Calculated properties

At the HSE06 hybrid DFT level, Mn₁₃Al₄Sb₂Si₂O₂₈ [C2/m] shows an electronic permittivity of 3.50, a refractive index of 1.87, a birefringence of 0.039, a reflectance below the gap of 0.092 and an electronic polarisability of 61.9 Å³ per formula unit. As measured, it has a refractive index of 1.95 (katoptrite, single crystal, at 589 nm, greatest principal value).

At the r2SCAN and r2SCAN+rVV10 level, Ba₃B₂S₆ [C2/c] shows an electronic permittivity of 4.19, an ionic permittivity of 4.45, a refractive index of 2.05, a birefringence of 0.149, a reflectance below the gap of 0.118 and an electronic polarisability of 35.5 Å³ per formula unit.